| Compound | Symmetry | System | Theory | Remark | Result |
|---|---|---|---|---|---|
| La2VIr4Si3 | P-4m2 | Ga substituting for Si (5-fold site), 1 in 9 | r2SCAN | - | electronic DOS in a window of about ±0.4 eV centered on the Fermi energy 0.585 states/eV per atom; degree of spin polarisation around E_F -6.12 %; net spin magnetic moment per cell 3.487 μ_B; highest spin moment of any atom 0.975 μ_B |
| CaMnFeSi2 | I-4m2 | Pt substituting for Fe, 1 in 5 | HISS | - | electronic DOS in a window of about ±0.4 eV centered on the Fermi energy 0.283 states/eV per atom; degree of spin polarisation around E_F 23.04 %; net spin magnetic moment per cell 28.47 μ_B; highest spin moment of any atom 3.851 μ_B |
| tetragonal As₄CuHf₂ | P-4m2 | nickel dopant on a copper site, substitution level 1/4 | SOGGA | - | electronic DOS in a window of about ±0.4 eV centered on the Fermi energy 0.264 states/eV per atom |
| tetragonal copper monoxide | P4₂/mmc | niobium dopant on a copper site, substitution level 1/16 | r2SCAN+D3(BJ) | doubtful: a missing or small moment may come from starting with too little spin, or none | electronic DOS in a window of about ±0.4 eV centered on the Fermi energy 0.595 states/eV per atom |
| tetragonal Al₅Ni | I4/mcm | - | PBEsol | - | electronic DOS in a window of about ±0.4 eV centered on the Fermi energy 0.290 states/eV per atom |
| Nb2CSSe | - | sheet | r2SCAN | - | electronic DOS in a window of about ±0.4 eV centered on the Fermi energy 0.264 states/eV per atom |
| orthorhombic Ag₂MgSe₄Te | Imma | - | LAK | - | electronic DOS in a window of about ±0.4 eV centered on the Fermi energy 0.207 states/eV per atom |
| tetragonal La₃ScZn₄ | P4/mmm | titanium dopant on a scandium site, substitution level 1/4 | TM | - | electronic DOS in a window of about ±0.4 eV centered on the Fermi energy 0.993 states/eV per atom |
| orthorhombic IrMgZn | Imma | - | PBEsol | - | electronic DOS in a window of about ±0.4 eV centered on the Fermi energy 0.560 states/eV per atom; VRH shear modulus G 66.45 GPa; Hill Young's modulus E_H 172.5 GPa; Poisson's ratio (Hill) 0.298 |
| triclinic Hf₄NO | P-1 | neutral hafnium monovacancy (next to 1 N and 2 O), 36 atoms per supercell | HSE06 | - | electronic DOS in a window of about ±0.4 eV centered on the Fermi energy 0.362 states/eV per atom |
| tetragonal AgTi₂ | I4/mmm | platinum dopant on a titanium site, substitution level 1/18 | PBEsol | - | electronic DOS in a window of about ±0.4 eV centered on the Fermi energy 0.878 states/eV per atom |
| Sc3Ru2In3 | P31m | neutral Sc-on-In antisite, 24-atom cell | r2SCAN | - | electronic DOS in a window of about ±0.4 eV centered on the Fermi energy 0.641 states/eV per atom |
| NbRuSi | P-62m | - | PBEsol | - | electronic DOS in a window of about ±0.4 eV centered on the Fermi energy 0.687 states/eV per atom |
| tetragonal Cu₂MgSc | P4/mmm | gold dopant on a copper site, substitution level 1/16 | PBEsol | - | electronic DOS in a window of about ±0.4 eV centered on the Fermi energy 0.533 states/eV per atom |
| Sc5ZrAu4 | P4/mmm | - | OFR2 | - | electronic DOS in a window of about ±0.4 eV centered on the Fermi energy 0.903 states/eV per atom |
| hexagonal SiSn₃Zr₅ | P6₃/mcm | - | HSE06 | - | electronic DOS in a window of about ±0.4 eV centered on the Fermi energy 0.457 states/eV per atom |
| Ca2Ga2Al5 | P4/mmm | neutral Al vacancy (12-fold site), 36-atom cell | HSE06 | - | electronic DOS in a window of about ±0.4 eV centered on the Fermi energy 0.279 states/eV per atom |
| rhombohedral La₈NP₃Te₄ | R-3m | neutral tellurium monovacancy (site 2 of 2), 32 atoms per supercell | PBEsol | - | electronic DOS in a window of about ±0.4 eV centered on the Fermi energy 0.490 states/eV per atom |
| rhombohedral N₆Sc₈Zr | R-3 | oxygen dopant on a nitrogen site, x_O = 16.7% | r2SCAN+SOC | doubtful: the average over energy may be far from the value at the Fermi level itself, and can even change the other way | electronic DOS in a window of about ±0.4 eV centered on the Fermi energy 0.431 states/eV per atom |
| tetragonal Cu₃RuZn₄ | P4/mmm | neutral antisite ruthenium on the zinc sublattice, 32 atoms per supercell | HSE06 | - | electronic DOS in a window of about ±0.4 eV centered on the Fermi energy 0.290 states/eV per atom |
| monoclinic AuCa₄Pt | C2/c | - | PBEsol | - | electronic DOS in a window of about ±0.4 eV centered on the Fermi energy 0.593 states/eV per atom |
| monoclinic Fe₇Hf₂ | C2/m | - | optPBE-vdW | - | electronic DOS in a window of about ±0.4 eV centered on the Fermi energy 1.002 states/eV per atom; degree of spin polarisation around E_F -24.16 %; highest spin moment of any atom 2.244 μ_B |
| MnNi5P | P4/mmm | neutral P-on-Mn antisite, 28-atom cell | PBEsol | - | electronic DOS in a window of about ±0.4 eV centered on the Fermi energy 0.576 states/eV per atom; degree of spin polarisation around E_F 26.91 %; net spin magnetic moment per cell 13.45 μ_B; highest spin moment of any atom 3.426 μ_B |
| monoclinic EuI₄La | C2/c | tellurium dopant on an iodine site (site 2 of 2), substitution level 1/16 | HSE06 | doubtful | electronic DOS in a window of about ±0.4 eV centered on the Fermi energy 0.069 states/eV per atom; degree of spin polarisation around E_F 2.33 % |
| Ti6AlAs2 | P31m | neutral Ti vacancy (11-fold site), 27-atom cell | PBEsol | doubtful: a label or description may not fit the structure that was computed | electronic DOS in a window of about ±0.4 eV centered on the Fermi energy 0.834 states/eV per atom |
| Sr2IrZn | R3m | - | r2SCAN+SOC | - | electronic DOS in a window of about ±0.4 eV centered on the Fermi energy 0.577 states/eV per atom |
| monoclinic Mo₆Ta₅Zr | C2/m | - | r2SCAN+SOC | - | electronic DOS in a window of about ±0.4 eV centered on the Fermi energy 0.899 states/eV per atom |
| trigonal Pt₅Se₉Te | P3m1 | neutral selenium monovacancy (site 3 of 9), 45 atoms per supercell | rVV10 | - | electronic DOS in a window of about ±0.4 eV centered on the Fermi energy 0.332 states/eV per atom |
| orthorhombic PtTe₄Y₅ | Fmmm | - | PBEsol | - | electronic DOS in a window of about ±0.4 eV centered on the Fermi energy 0.567 states/eV per atom |
| ScHfPt4In2 | P-6m2 | Ti substituting for Hf, 1 in 4 | r2SCAN | - | electronic DOS in a window of about ±0.4 eV centered on the Fermi energy 0.509 states/eV per atom |
| tetragonal Al₁₁NbTi₄ | P4mm | neutral titanium monovacancy (site 4 of 4), 64 atoms per supercell | r2SCAN | - | electronic DOS in a window of about ±0.4 eV centered on the Fermi energy 0.385 states/eV per atom |
| rhombohedral AuBa₂Mg | R3m | zinc dopant on a magnesium site, substitution level 1/7 | GAM | - | electronic DOS in a window of about ±0.4 eV centered on the Fermi energy 1.012 states/eV per atom |